Simulation summary

Si(100)-(2×1) with coadsorbed NH₂ and H (one pair per dimer, all NH₂ along one edge of the dimer row), band of the rock of NH2 bonded to Si (4 modes per cell) at the reacting site before the step N-H* + MoO2Cl2 → N-MoO2Cl* + HCl, cell area 1.2 nm² | rev-vdW-DF2 (remark: not checked against measurements) | absolute IR intensity A per cell (E-field perpendicular to the surface): 0.1 km/mol